Simulation summary

According to r²SCAN, Y impurity at the bcc-Mo Σ13(431)[-111] STGB (1.01 nm² per solute atom) (remark: this method missed its lab check) has a solute binding energy at the most stable site relative to a substitutional site in bulk Mo, negative if bound of -1.67 eV.